Computed values

Within r2SCAN+rVV10, BiHgZnO3 (P2/m) is found to have a crystallographic density Dx of 8.89 g cm⁻³, an energy relative to the most stable decomposition products of 46 meV/atom and an atomization energy per atom of 3.40 eV/atom.
Within r2SCAN+rVV10, AgSbTe2 (P4/mmm) is found to have a crystallographic density Dx of 7.26 g cm⁻³, an energy relative to the most stable decomposition products of 67 meV/atom, an atomization energy per atom of 2.79 eV/atom and a DOS(EF) of 0.35 per eV per atom. In the lab, AgSbTe2 (Fm-3m) shows a density of 7.12 g/cm³ (X-ray density).
Within DFT (r2SCAN), MgTl (R-3m) (no spin) is found to have a crystallographic density Dx of 7.53 g cm⁻³, an atomization energy per atom of 1.89 eV/atom and a DOS(EF) of 0.417 per eV per atom.
Within r2SCAN+rVV10, CaCdN (P4/nmm) is found to have a crystallographic density Dx of 5.33 g cm⁻³, an atomization energy per atom of 3.35 eV/atom and a DOS(EF) of 0.403 per eV per atom.